Simulation summary

Calculations on the (0001) surface of Ag [R-3m] (14.6 Å film) with DFT-PBE yield a mean distance to the nearest neighbour of 2.913 Å, a distance between the film's outermost nuclei of 11.97 Å and a shortest distance between two atoms of 2.913 Å.